First-principles data

* InGaZnO4 quenched into the amorphous state at 3 K ps⁻¹, O atom (bonded to 2 In and 1 Ga; 2.90 Å from the defect) at an O vacancy holding one H (charge +1; as H on metal; the missing O was bonded to 3 In and 1 Zn; nearest metals Zn at 2.0 Å, In at 2.0 Å, In at 2.7 Å, In at 3.1 Å and Ga at 3.3 Å): r2SCAN (remark: not checked against measurements; a learned potential made the glass; without the cell's charged background, about 0.2 eV higher per unit of positive charge; with the core hole its sign may differ) initial-state O 1s binding-energy shift (relative to its element's mean in the defect-free film) 0.03 eV, initial-state O 1s binding-energy shift (relative to the same atom without the defect) 0.19 eV
* amorphous In-Zn-O with In:Zn = 1:3, O atom (bonded to 4 Zn; 3.45 Å from the defect) at an O vacancy holding one H (charge -1; as H on metal; the missing O was bonded to 1 In and 3 Zn; nearest metals Zn at 1.9 Å, Zn at 2.0 Å, Zn at 2.1 Å, In at 2.1 Å and Zn at 3.0 Å): r2SCAN (remark: not checked against measurements; a learned potential made the glass; it may ionize in a larger cell; metals trap two of the electrons, and in HSE06 such forms are almost never as stable as charge +1; without the cell's charged background, about 0.2 eV higher per unit of positive charge; with the core hole its sign may differ) initial-state O 1s binding-energy shift (relative to its element's mean in the defect-free film) -0.22 eV, initial-state O 1s binding-energy shift (relative to the same atom without the defect) -0.14 eV
* amorphous In-Ga oxide (In:Ga = 1:1), O atom (bonded to 2 In and 1 Ga; 3.26 Å from the defect) at an O vacancy holding one H (charge +1; as H on metal; the missing O was bonded to 2 In and 1 Ga; nearest metals Ga at 1.7 Å, In at 2.1 Å, In at 2.8 Å, Ga at 3.1 Å and Ga at 3.2 Å): r2SCAN (remark: not checked against measurements; a learned potential made the glass; without the cell's charged background, about 0.2 eV higher per unit of positive charge; with the core hole its sign may differ) initial-state O 1s binding-energy shift (relative to its element's mean in the defect-free film) 0.02 eV, initial-state O 1s binding-energy shift (relative to the same atom without the defect) 0.05 eV
* amorphous indium gallium zinc oxide with an atomic ratio of In:Ga:Zn = 2:2:1, O atom (bonded to 1 In, 1 Ga and 1 Zn; 1.69 Å from the defect) at interstitial H (charge +1; as a hydroxyl; nearest metals Ga at 2.3 Å, Ga at 2.5 Å, Zn at 2.6 Å, In at 2.7 Å and Zn at 3.2 Å): r2SCAN (remark: not checked against measurements; a learned potential made the glass; without the cell's charged background, about 0.2 eV higher per unit of positive charge; with the core hole its sign may differ) initial-state O 1s binding-energy shift (relative to its element's mean in the defect-free film) 0.55 eV, initial-state O 1s binding-energy shift (relative to the same atom without the defect) 0.66 eV